Simulation summary

amorphous Al2O3 film on amorphous InGaZnO4, O atom (bonded to 1 H at 0.97 Å, 1 Ga at 2.08 Å, 1 Zn at 2.23 Å and 1 In at 2.26 Å; bonded to the added H; 0.9 Å into the amorphous InGaZnO4 from the interface) at an O vacancy with added H and F (charge +2; 0.6 Å into the amorphous InGaZnO4 from the interface) in a stack by PBEsol ΔSCF on HSE06 geometries (remark: atoms' shifts narrowly missed their lab check; one small model of the interface; includes a wider rearrangement of the stack; an unsure alignment) -> ΔBE (O 1s, same atom, with defect minus without) 2.09 eV, O 1s binding-energy shift excluding final-state screening, vs. the same atom with no defect 1.44 eV, final-state component of the O 1s CLS vs. the same atom in the defect-free cell 0.65 eV
amorphous Ga-Zn oxide (Ga:Zn = 2:1), O atom (of a hydroxyl; neighbours Ga at 1.90 Å (which has 4 O), Ga at 1.93 Å (4 O); H at 1.000 Å; 1.0 Å from the defect) at interstitial H (charge +1; as a hydroxyl; nearest metals Ga at 2.4 Å, Zn at 2.5 Å, Ga at 2.5 Å, Ga at 2.6 Å and Zn at 3.3 Å) by LAK ΔSCF on r2SCAN geometries (remark: a learned potential made the glass; without the cell's charged background, about 0.2 eV higher per unit of positive charge) -> EB(O 1s) − ⟨EB(O 1s, defect-free film)⟩ 2.03 eV
non-crystalline In–Ga–Zn oxide with [In]:[Ga]:[Zn] = 2:1:3, O atom (neighbours In at 2.05 Å (which has 5 O), Zn at 2.16 Å (5 O), In at 2.28 Å (6 O), In at 2.29 Å (6 O)), undefected host, quenched structure no. 6 by r2SCAN ΔSCF (remark: not checked against measurements; a learned potential made the glass) -> EB(O 1s) − ⟨EB(O 1s, defect-free film)⟩ -0.57 eV
amorphous SiO2 film on amorphous InGaZnO4, O atom (bonded to 1 Si at 1.65 Å and 2 In at 2.15 to 2.18 Å; 3.9 Å from the defect's centre; 1.5 Å into the amorphous SiO2 from the interface) at an O vacancy with added H (charge +3; 1.8 Å into the amorphous InGaZnO4 from the interface) in a stack by r2SCAN ΔSCF on HSE06 geometries (remark: atoms' shifts narrowly missed their lab check; one small model of the interface; includes a wider rearrangement of the stack; atoms move off their sites; the passivant doesn't stay bonded at the defect; a lower structure may be missing; includes this model's interface dipole) -> O 1s core-electron binding energy shift (ΔCEBE), zeroed at the interior average of the amorphous InGaZnO4 film without the defect 2.22 eV
amorphous HfO2 on amorphous In3GaZn2O8, O atom (bonded to 4 Hf at 2.10 to 2.17 Å; 3.4 Å from the defect's centre; 5.7 Å into the amorphous HfO2 from the interface) at interstitial H (charge +1; 5.6 Å into the amorphous HfO2 from the interface) in a stack by PBEsol ΔSCF on HSE06 geometries (remark: atoms' shifts narrowly missed their lab check; one small model of the interface) -> ΔBE (O 1s, same atom, with defect minus without) 0.34 eV, O 1s binding-energy shift excluding final-state screening, vs. the same atom with no defect 0.31 eV, final-state component of the O 1s CLS vs. the same atom in the defect-free cell 0.03 eV
tetragonal SrTiO3 (I4/mcm), Al on Ti's site next to F on O's site, charge 0, on the O site with 2 Ti at 1.96 Å and 4 Sr at 2.76 Å, atom: O with 1 Al at 1.91 Å, 1 Ti at 1.92 Å and 4 Sr at 2.72 to 2.82 Å, 1.9 Å from the defect by r2SCAN ΔSCF (remark: such values missed their lab check) -> O 1s core-level shift relative to the same site in the perfect crystal 0.06 eV, O 1s core-level binding energy shift relative to the average over O sites in the perfect crystal 0.05 eV, O 1s initial-state CLS vs. the equivalent site in defect-free bulk -0.19 eV, final-state relaxation contribution to the O 1s BE shift from the perfect-lattice value at the same site 0.25 eV
clean (0001) surface of hexagonal La2O3, surface O atom (bonded to 3 La, and to Mo of the adsorbate; 0.3 Å above the adsorbate-free surface's top heavy atom) beside intact adsorbed MoO2Cl2, adsorbate coverage of 0.83 per nm² by HSE06 ΔSCF on r2SCAN+rVV10 geometries (remark: its lab check passed, but had no case like this; the substrate's O line converged slowly; a little less sure, as it converged slowly) -> O 1s chemical shift referenced to the substrate's own O 1s line 1.87 eV
hafnon (HfSiO4), titanium–boron defect pair (TiHf–BSi), charge -1, atom: O with 1 B at 1.52 Å, 1 Ti at 2.00 Å and 1 Hf at 2.15 Å, 1.5 Å from the defect by HSE06 ΔSCF on r2SCAN geometries (remark: such values missed their lab check) -> ΔEB(O 1s) relative to the perfect crystal -0.82 eV
non-crystalline In–Ga–Zn oxide with [In]:[Ga]:[Zn] = 5:1:6, O atom (neighbours Zn at 1.88 Å (which has 4 O), Zn at 1.95 Å (4 O), In at 2.14 Å (4 O); 2.34 Å from the defect) at an O vacancy with one H 2.6 Å away (charge -1; as H on metal; the missing O was bonded to 2 In and 2 Zn; the metals nearest to the vacant site are In at 1.6 Å, In at 1.9 Å, Zn at 2.6 Å, Zn at 2.7 Å and Zn at 2.9 Å) by LAK ΔSCF on r2SCAN geometries (remark: not checked against measurements; a learned potential made the glass; it may ionize in a larger cell; metals trap two of the electrons, and in HSE06 such forms are almost never as stable as charge +1; without the cell's charged background, about 0.2 eV higher per unit of positive charge) -> EB(O 1s) − ⟨EB(O 1s, defect-free film)⟩ -0.77 eV
HfSiO4/Si(001), O atom (bonded to 2 Si at 1.61 to 1.68 Å with an angle of 135°; 1.6 Å from the defect's centre; 0.1 Å into the Si from the interface) at a Si dangling bond (backed by two Si and one O) (charge +1; 1.0 Å into the Si from the interface) in a stack by HSE06 ΔSCF (remark: atoms' shifts narrowly missed their lab check; one small model of the interface; includes this model's interface dipole) -> O 1s core-electron binding energy shift (ΔCEBE), zeroed at the interior average of the amorphous HfSiO4 film without the defect 0.43 eV
a-In2O3, O atom (neighbours In at 2.08 Å (which has 5 O), In at 2.20 Å (6 O), In at 2.29 Å (5 O), In at 2.45 Å (6 O); 2.32 Å from the defect) at an O vacancy (charge +2; the missing O was bonded to 4 In; nearest metals In at 2.5 Å, In at 2.5 Å, In at 2.5 Å, In at 2.7 Å and In at 3.5 Å) by LAK ΔSCF on r2SCAN geometries (remark: not checked against measurements; a learned potential made the glass; without the cell's charged background, about 0.2 eV higher per unit of positive charge) -> EB(O 1s) − ⟨EB(O 1s, defect-free film)⟩ 0.10 eV
amorphous Al2O3 film on amorphous SiO2, O atom (bonded to 1 Si at 1.61 Å and 1 Al at 1.75 Å with an angle of 118°; 2.4 Å from the defect's centre; 0.4 Å into the amorphous SiO2 from the interface) at an O vacancy with added H (charge -1; 1.4 Å into the amorphous Al2O3 from the interface) in a stack by PBEsol ΔSCF on HSE06 geometries (remark: atoms' shifts narrowly missed their lab check; one small model of the interface; includes a wider rearrangement of the stack; includes this model's interface dipole) -> O 1s core-electron binding energy shift (ΔCEBE), zeroed at the interior average of the amorphous Al2O3 film without the defect -0.21 eV, O 1s core-level shift in the initial-state approximation, relative to the average for atoms inside the amorphous Al2O3 in the absence of the defect -0.34 eV, O 1s CLS, screening part (ref. mean line inside defect-free a-Al2O3) 0.13 eV
a-Ga2O3, O atom (neighbours Ga at 1.84 Å (which has 4 O), Ga at 1.89 Å (5 O), Ga at 2.13 Å (5 O); 2.47 Å from the defect) at an O vacancy with one H 2.9 Å away (charge -1; as H on metal; the missing O was bonded to 3 Ga; the metals nearest to the vacant site are Ga at 1.3 Å, Ga at 1.6 Å, Ga at 2.6 Å, Ga at 3.5 Å and Ga at 3.5 Å) by HSE06 ΔSCF on r2SCAN geometries (remark: not checked against measurements; a learned potential made the glass; metals trap two of the electrons; without the cell's charged background, about 0.2 eV higher per unit of positive charge) -> EB(O 1s) − ⟨EB(O 1s, defect-free film)⟩ -1.10 eV
Al2O3/SiO2 on Si(001), O atom (bonded to 2 Si at 1.63 to 1.66 Å with an angle of 133°; 3.6 Å from the defect's centre; 0.8 Å into the amorphous SiO2 from the Si/SiO2 interface at the channel's upper face) at a Si dangling bond (backed by three Si) (charge 0; spin moment 1 μB; 0.5 Å into the Si from the Si/SiO2 interface at the channel's upper face) in a stack by r2SCAN ΔSCF on HSE06 geometries (remark: atoms' shifts narrowly missed their lab check; one small model of the interface; the mean of any spin-split line) -> ΔBE (O 1s, same atom, with defect minus without) -0.01 eV
4H-SiC (P63mc), Cl on C's site next to interstitial O, 4H polytype, charge -1, on the C site with 4 Si at 1.89 Å, atom: O with 3 Si at 1.69 to 1.95 Å, part of the defect by PBEsol ΔSCF on r2SCAN geometries (remark: such values missed their lab check; less sure, as charge may have moved towards the hole) -> O 1s core-level shift with respect to O_C in the +2 charge state -3.59 eV
non-crystalline In–Ga–Zn oxide with [In]:[Ga]:[Zn] = 1:1:2, O atom (neighbours Zn at 1.88 Å (which has 3 O), Zn at 1.88 Å (3 O), Zn at 1.99 Å (3 O), In at 2.28 Å (5 O); 2.93 Å from the defect) at an O vacancy holding one H (charge +1; as H on metal; the missing O was bonded to 1 Ga and 2 Zn; nearest metals Ga at 1.9 Å, Zn at 1.9 Å, Zn at 2.5 Å, Ga at 3.3 Å and Zn at 3.4 Å) by HSE06 ΔSCF on r2SCAN geometries (remark: not checked against measurements; a learned potential made the glass; without the cell's charged background, about 0.2 eV higher per unit of positive charge) -> EB(O 1s) − ⟨EB(O 1s, defect-free film)⟩ 0.75 eV